DFT results

[r2SCAN+D3(BJ)-ATM] Ba3CaSe4 (space group P4/mmm), -4.5% uniaxial strain along [110] (remark: without LO-TO splitting): highest-frequency Γ mode without LO–TO splitting = 189 cm⁻¹
[DFT-r2SCAN] SrNiF6 (space group R-3) (remark: without LO-TO splitting): highest-frequency Γ mode without LO–TO splitting = 653 cm⁻¹
[DFT-HSE06] Ga3Ru2 (space group #139), +1.5% [100] uniaxial strain (remark: without LO-TO splitting): highest-frequency Γ mode without LO–TO splitting = 250 cm⁻¹
[PET-OMat-S (machine-learned potential)] ordered Si0.5Sn0.5 (space group #166) (remark: without LO-TO splitting): highest-frequency Γ mode without LO–TO splitting = 437 cm⁻¹